| formula | symmetry | case | method | remark | result |
|---|---|---|---|---|---|
| W$_{3}$Rh$_{5}$ | #38 | neutral Rh vacancy (V$_{Rh}$) (site 2 of 3), supercell size: 32 atoms | r²SCAN | - | electronic DOS in a window of about ±0.4 eV centered on the Fermi energy 0.755 states/eV per atom |
| Ba$_{3}$Mn$_{2}$CoO$_{9}$ | #160 | - | MS-B86bl | - | electronic DOS in a window of about ±0.4 eV centered on the Fermi energy 0.241 states/eV per atom; electron spin polarization in an energy window around E$_{F}$ -74.59 %; highest spin magnetic moment among all atomic sites 2.614 Bohr magnetons |
| YPdAu$_{4}$ | #160 | - | r²SCAN | - | electronic DOS in a window of about ±0.4 eV centered on the Fermi energy 0.416 states/eV per atom |
| Ti$_{4}$C$_{3}$Bi | #194 | N incorporated on the C sublattice (N$_{C}$) (site 1 of 2), 16.7% N-doped | WC | - | electronic DOS in a window of about ±0.4 eV centered on the Fermi energy 0.505 states/eV per atom |
| Ta$_{2}$WMoS$_{8}$ | #156 | neutral antisite S on the W sublattice (S$_{W}$), supercell size: 48 atoms | v2-sregTM | - | electronic DOS in a window of about ±0.4 eV centered on the Fermi energy 0.411 states/eV per atom |
| Ca2RuSi2 | C2/m | Ga substituting for Si (3-fold site), 1 in 12 | r²SCAN | - | electronic DOS in a window of about ±0.4 eV centered on the Fermi energy 0.499 states/eV per atom |
| Ti2Pd2Ni2InAl | P-4m2 | Fe substituting for Pd, 1 in 8 | r2SCAN+rVV10 | - | electronic DOS in a window of about ±0.4 eV centered on the Fermi energy 0.713 states/eV per atom |
| Ni$_{2}$H | #164 | neutral Ni vacancy (V$_{Ni}$), supercell size: 27 atoms | AM05 | - | electronic DOS in a window of about ±0.4 eV centered on the Fermi energy 1.437 states/eV per atom; electron spin polarization in an energy window around E$_{F}$ -11.46 %; highest spin magnetic moment among all atomic sites 0.147 Bohr magnetons |
| MgPd$_{14}$In | #123 | - | PBEsol | - | electronic DOS in a window of about ±0.4 eV centered on the Fermi energy 1.196 states/eV per atom |
| La$_{2}$Pd$_{3}$ZnSn$_{4}$ | #21 | Al incorporated on the Sn sublattice (Al$_{Sn}$) (site 1 of 3), 1 in every 12 substituted | PBEsol | - | electronic DOS in a window of about ±0.4 eV centered on the Fermi energy 0.437 states/eV per atom |
| TiAgAl$_{5}$ | #8 | - | r2SCAN+rVV10 | - | electronic DOS in a window of about ±0.4 eV centered on the Fermi energy 0.437 states/eV per atom |
| Sc2MnRh5B2 | P4/mbm | Cr substituting for Mn, 1 in 4 | r2SCAN+rVV10 | not the ground state | electronic DOS in a window of about ±0.4 eV centered on the Fermi energy 0.392 states/eV per atom; electron spin polarization in an energy window around E$_{F}$ 33.73 %; total spin magnetic moment of the cell 15.62 Bohr magnetons; highest spin magnetic moment among all atomic sites 4.030 Bohr magnetons |
| TaFeB | P31m | C substituting for B (6-fold site), 1 in 9 | PBEsol | - | electronic DOS in a window of about ±0.4 eV centered on the Fermi energy 0.607 states/eV per atom; highest spin magnetic moment among all atomic sites 0.002 Bohr magnetons |
| Sn$_{2}$GeSi | #186 | neutral Ge vacancy (V$_{Ge}$), supercell size: 32 atoms | r²SCAN | - | electronic DOS in a window of about ±0.4 eV centered on the Fermi energy 0.256 states/eV per atom |
| Sr$_{4}$Au$_{5}$Ge$_{3}$ | #8 | Zn incorporated on the Au sublattice (Zn$_{Au}$) (site 4 of 5), 1 in every 15 substituted | PBEsol | - | electronic DOS in a window of about ±0.4 eV centered on the Fermi energy 0.345 states/eV per atom |
| Ca$_{2}$InGaN$_{2}$ | #99 | Yb incorporated on the Ca sublattice (Yb$_{Ca}$) (site 1 of 2), 1 in every 8 substituted | HSE06 | doubtful: a missing or small moment may come from starting with too little spin, or none | electronic DOS in a window of about ±0.4 eV centered on the Fermi energy 0.217 states/eV per atom |
| In$_{4}$Ga$_{2}$N$_{5}$As | #1 | - | BEEF-vdW | - | electronic DOS in a window of about ±0.4 eV centered on the Fermi energy 0.081 states/eV per atom |
| TiTa$_{3}$W$_{2}$N$_{6}$ | #156 | - | WC | - | electronic DOS in a window of about ±0.4 eV centered on the Fermi energy 0.368 states/eV per atom; highest spin magnetic moment among all atomic sites 0.000 Bohr magnetons |
| MnFe3Co4Ni8 | Pmm2 | Al substituting for Ni (site 6 of 8), 12.5% Al | r²SCAN | doubtful: it relaxed to a cell whose proportions differ from the given one's by over 8% | electronic DOS in a window of about ±0.4 eV centered on the Fermi energy 0.575 states/eV per atom; electron spin polarization in an energy window around E$_{F}$ -46.64 %; total spin magnetic moment of the cell 23.44 Bohr magnetons; highest spin magnetic moment among all atomic sites 3.616 Bohr magnetons |
| SnSi$_{7}$ | #11 | Al incorporated on the Sn sublattice (Al$_{Sn}$), 1 in every 8 substituted | PBEsol | - | electronic DOS in a window of about ±0.4 eV centered on the Fermi energy 0.142 states/eV per atom |
| BaPd$_{5}$Ga$_{2}$ | #71 | Cd incorporated on the Pd sublattice (Cd$_{Pd}$) (9-fold site), 1 in every 20 substituted | HSE06 | - | electronic DOS in a window of about ±0.4 eV centered on the Fermi energy 0.294 states/eV per atom |
| Nb$_{2}$W$_{2}$S$_{3}$Se$_{5}$ | #6 | I incorporated on the Se sublattice (I$_{Se}$) (site 1 of 5), 1 in every 10 substituted | rVV10 | - | electronic DOS in a window of about ±0.4 eV centered on the Fermi energy 0.412 states/eV per atom |
| W$_{7}$MoN$_{8}$ | #3 | - | HSE06 | - | electronic DOS in a window of about ±0.4 eV centered on the Fermi energy 0.423 states/eV per atom |
| Ta$_{3}$B$_{4}$ | #71 | - | HSE06 | - | electronic DOS in a window of about ±0.4 eV centered on the Fermi energy 0.226 states/eV per atom |